Compound, Space group, Case, Functional, Result
Fe9Co2Pt, No. 123, "Ni substitutional on Co (NiCo), 1 of 4 replaced", HSE06, electronic density of states near the Fermi level (within about 0.4 eV) 0.300 states/eV per atom; spin polarisation near the Fermi level -32.13 %; total spin magnetic moment of the cell 59.99 μ_B; maximum site-projected spin moment 3.214 μ_B
Ca5GaGe2, No. 140, "neutral Ga vacancy defect (VGa), 32-site supercell", rVV10, electronic density of states near the Fermi level (within about 0.4 eV) 0.618 states/eV per atom
V3Ga2N, P4132, "O substituting for N, 1 in 4", AM05, electronic density of states near the Fermi level (within about 0.4 eV) 0.709 states/eV per atom
Zr4NbN4, No. 87, "neutral Zr self-interstitial (Zr_{i}), 36-site supercell", HSE06, electronic density of states near the Fermi level (within about 0.4 eV) 0.289 states/eV per atom
HfTaNb6, No. 38, "Mn substitutional on Ta (MnTa), 25% Mn doping", PBEsol, electronic density of states near the Fermi level (within about 0.4 eV) 1.328 states/eV per atom
La6IrTe2, No. 157, -, r2SCAN, electronic density of states near the Fermi level (within about 0.4 eV) 0.989 states/eV per atom
Sc2Rh5B2Ge, No. 127, "Ti substitutional on Sc (TiSc), 1 of 8 replaced", HSE06, electronic density of states near the Fermi level (within about 0.4 eV) 0.192 states/eV per atom
Pd5CuSe8, No. 119, "neutral Se vacancy defect (VSe) (next to 1 Cu and 3 Pd), 28-site supercell", PBEsol, electronic density of states near the Fermi level (within about 0.4 eV) 0.486 states/eV per atom
Au5Ag, No. 123, "neutral Au vacancy defect (VAu) (site 3 of 3), 24-site supercell", r²SCAN+SOC, electronic density of states near the Fermi level (within about 0.4 eV) 0.298 states/eV per atom
Ag2CuAl, No. 99, "Zn substitutional on Al (ZnAl), 1 of 8 replaced", HSE06, electronic density of states near the Fermi level (within about 0.4 eV) 0.225 states/eV per atom
Fe3Co3PdNi9, No. 6, "Pt substitutional on Co (PtCo) (next to 1 Co, 2 Fe, 7 Ni and 2 Pd), 1 of 6 replaced", PBEsol, electronic density of states near the Fermi level (within about 0.4 eV) 1.063 states/eV per atom; spin polarisation near the Fermi level -53.33 %; total spin magnetic moment of the cell 36.76 μ_B; maximum site-projected spin moment 2.804 μ_B
Eu2ZnCu3Ga4, No. 8, -, HSE06, electronic density of states near the Fermi level (within about 0.4 eV) 0.427 states/eV per atom; spin polarisation near the Fermi level 4.06 %; maximum site-projected spin moment 6.940 μ_B
PdRh2Se4, No. 141, "neutral Rh vacancy defect (VRh), 28-site supercell", r2SCAN, electronic density of states near the Fermi level (within about 0.4 eV) 0.561 states/eV per atom
Hf4ZnInC2, No. 187, -, r²SCAN+SOC, electronic density of states near the Fermi level (within about 0.4 eV) 0.438 states/eV per atom
W4Mo2C3, No. 8, "neutral Mo-on-W antisite (MoW) (site 3 of 3), 27-site supercell", HSE12s, electronic density of states near the Fermi level (within about 0.4 eV) 0.482 states/eV per atom
Au5Cu6Zn, Immm, -, HSE06, electronic density of states near the Fermi level (within about 0.4 eV) 0.234 states/eV per atom